DFT results

DD-r²SCANH gives wurtzite CdS (P6$_{3}$mc, #186) (under uniaxial strain of +3% in the [0001] direction, other dimensions fixed) a computed smallest valence-to-conduction band gap at the same k-point of 2.400 eV. As measured, unstrained CdS (hexagonal, P63mc) has a band gap of 2.42 eV.

r²SCAN+rVV10 predicts that cubic SnIrSc (F$\bar{4}$3m, #216) has an atomic volume of 21.0 A^3/atom.

MACE-MPA-0 (machine-learned potential) predicts that BaCaSr₄In₂O₂ (I4/mmm) (under +2.25% shear between [001] and [100]) has a strain energy of 1.494 meV per atom and a stress in shear of 0.741 GPa.

r²SCAN+D4 gives monoclinic CdCa$_{2}$IBr$_{5}$ (Cm, #8) (+1.2% uniaxial deformation along [010]) a computed smallest valence-to-conduction band gap at the same k-point of 3.408 eV.

DFT (PBEsol) gives monoclinic Ge$_{2}$TeS$_{2}$ (Cc, #9) an incompressibility of 8 GPa.

HSEsol gives AlB2-type TiB$_{2}$ (P6/mmm, #191) ((10$\bar{1}$0) biaxial strain, ε = +1.2%) a frequency of the lowest Γ-point optical mode (negative values denote imaginary frequencies) of 524.7 cm⁻¹.

hybrid DFT (HSE06) predicts that tetragonal BiSr$_{2}$H$_{2}$ (I4/mmm, #139) has an atomic volume of 23.5 A^3/atom.

DFT (r2SCAN) predicts that rhombohedral Hg$_{2}$Mg$_{3}$SSe$_{4}$ (R3m, #160) (remark: without LO-TO splitting) has a highest phonon wavenumber at q = 0 (without LO–TO splitting) of 358 cm⁻¹.